Calculated properties

r²SCAN run on hexagonal CaHgSn in P6_3mc, #186 finished: C11 = 96.6 GPa, C12 = 47.9 GPa, C13 = 23.6 GPa, C33 = 74.8 GPa, C44 = 36.8 GPa
r²SCAN run on orthorhombic potassium pentazolate in Pnma, #62 finished: C11 = 19.9 GPa, C12 = 12.3 GPa, C13 = 14.5 GPa, C22 = 46.6 GPa, C23 = 8.8 GPa, C33 = 32.5 GPa
r²SCAN run on NaPd3Si2 in Imm2 finished: C11 = 281 GPa, C12 = 82.6 GPa, C13 = 97.1 GPa, C22 = 149 GPa, C23 = 69.2 GPa, C33 = 163 GPa
r²SCAN+rVV10 run on orthorhombic AgMgSnSe4 in Imma, #74 finished: C44 = 10.7 GPa, C55 = 22.2 GPa, C66 = 17.3 GPa
r²SCAN run on Ti3CSb in Cmcm finished: C44 = 86.7 GPa, C55 = 101 GPa, C66 = 105 GPa
r²SCAN run on monoclinic NaCu(SO4)F in C2/c, #15 finished: C46 = -2.8 GPa
r²SCAN+rVV10 run on C38H30S2 in P-1 finished: C44 = 6.6 GPa, C55 = 7.8 GPa, C66 = 3.8 GPa, C14 = 0.0 GPa, C15 = -2.4 GPa, C16 = -0.3 GPa
r²SCAN run on monoclinic Rh2IrS6 in C2/m, #12 finished: C44 = 78.3 GPa, C55 = 85.3 GPa, C66 = 68.6 GPa, C15 = -10.2 GPa, C25 = 7.0 GPa, C35 = -17.2 GPa
r²SCAN run on monoclinic Na2BeSiO4 in P2_1/c, #14 finished: C46 = 9.6 GPa
r²SCAN run on tetragonal Ca4Au3Ge in I4/mmm, #139 finished: C11 = 90.7 GPa, C12 = 33.7 GPa, C13 = 36.2 GPa, C33 = 91.1 GPa, C44 = 29.4 GPa, C66 = 14.1 GPa
r²SCAN run on Pd2Cu2Au in C2/m finished: C44 = 54.5 GPa, C55 = 37.5 GPa, C66 = 74.2 GPa, C15 = 30.4 GPa, C25 = -10.2 GPa, C35 = -16.1 GPa
r²SCAN+U run on rhombohedral Sr3YFeO6 in R-3c, #167 finished: C11 = 187 GPa, C12 = 71.1 GPa, C13 = 53.0 GPa, C33 = 293 GPa, C44 = 57.1 GPa, C14 = 8.6 GPa
r²SCAN run on MnAl6 in Cmcm finished: C44 = 77.6 GPa, C55 = 54.6 GPa, C66 = 75.5 GPa
r²SCAN+U+rVV10 run on triclinic C8H18N2O12Se2V2 in P-1, #2 finished: C45 = 0.9 GPa, C46 = 3.1 GPa, C56 = 0.4 GPa
r²SCAN run on orthorhombic MgPtAl2 in Cmcm, #63 finished: C44 = 36.1 GPa, C55 = 72.7 GPa, C66 = 52.0 GPa
r²SCAN+rVV10 run on monoclinic AgAuTe2S2 in P2/c, #13 finished: C44 = 18.9 GPa, C55 = 27.0 GPa, C66 = 20.7 GPa, C15 = -0.3 GPa, C25 = -6.4 GPa, C35 = 2.9 GPa
r²SCAN run on Ba3Ca3Ag4 in Amm2 finished: C44 = 8.8 GPa, C55 = 14.8 GPa, C66 = 15.3 GPa
r²SCAN run on tetragonal In4AsS3 in I4/mmm, #139 finished: C11 = 110 GPa, C12 = 48.3 GPa, C13 = 46.4 GPa, C33 = 118 GPa, C44 = 27.0 GPa, C66 = 27.2 GPa
r²SCAN run on olivine-type NaEuGeO4 finished: C11 = 141 GPa, C12 = 68.5 GPa, C13 = 60.8 GPa, C22 = 140 GPa, C23 = 58.7 GPa, C33 = 140 GPa
r²SCAN run on orthorhombic Sc3Mg2Ru in Cmmm, #65 finished: C11 = 110 GPa, C12 = 55.5 GPa, C13 = 47.3 GPa, C22 = 120 GPa, C23 = 52.9 GPa, C33 = 75.1 GPa
r²SCAN+U run on tetragonal SrLaFeO4 in I4mm, #107 finished: C11 = 249 GPa, C12 = 78.8 GPa, C13 = 113 GPa, C33 = 256 GPa, C44 = 81.5 GPa, C66 = 74.6 GPa
r²SCAN+rVV10 run on tetragonal La2As in I4/mmm, #139 finished: C11 = 110 GPa, C12 = 30.8 GPa, C13 = 40.2 GPa, C33 = 124 GPa, C44 = 33.8 GPa, C66 = 51.6 GPa
r²SCAN run on monoclinic RbSbB2O6 in Cc, #9 finished: C46 = 30.8 GPa
r²SCAN run on monoclinic Cu2Au4Zn3 in C2/m, #12 finished: C11 = 164 GPa, C12 = 132 GPa, C13 = 124 GPa, C22 = 159 GPa, C23 = 125 GPa, C33 = 159 GPa
r²SCAN run on orthorhombic NiPdSi2 in Pmc2_1, #26 finished: C44 = 118 GPa, C55 = 102 GPa, C66 = 104 GPa
r²SCAN run on rhombohedral La2Rh3As in R-3m, #166 finished: C11 = 203 GPa, C12 = 71.4 GPa, C13 = 105 GPa, C33 = 236 GPa, C44 = 1.6 GPa, C14 = -2.1 GPa
r²SCAN run on monoclinic CaSn(PO4)2 in C2/m, #12 finished: C11 = 121 GPa, C12 = 52.3 GPa, C13 = 32.2 GPa, C22 = 242 GPa, C23 = 64.8 GPa, C33 = 127 GPa
r²SCAN+rVV10 run on triclinic AgVP2Se6 in P1, #1 finished: C24 = 0.4 GPa, C25 = 1.1 GPa, C26 = -0.2 GPa, C34 = 0.1 GPa, C35 = 0.2 GPa, C36 = -0.5 GPa
r²SCAN run on orthorhombic Fe3Rh2Ir3 in Pmmm, #47 finished: C11 = 356 GPa, C12 = 186 GPa, C13 = 206 GPa, C22 = 370 GPa, C23 = 207 GPa, C33 = 377 GPa
r²SCAN+rVV10 run on tetragonal Ba5Sb2OSe in P4/mmm, #123 finished: C11 = 74.3 GPa, C12 = 20.7 GPa, C13 = 20.5 GPa, C33 = 72.7 GPa, C44 = 18.1 GPa, C66 = 24.1 GPa
r²SCAN run on tetragonal Mg4AuIn3 in P4/mmm, #123 finished: C11 = 66.9 GPa, C12 = 39.9 GPa, C13 = 50.1 GPa, C33 = 57.2 GPa, C44 = 16.9 GPa, C66 = 28.7 GPa
r²SCAN run on orthorhombic Zn3BeO4 in Pmn2_1, #31 finished: C44 = 54.0 GPa, C55 = 56.1 GPa, C66 = 56.2 GPa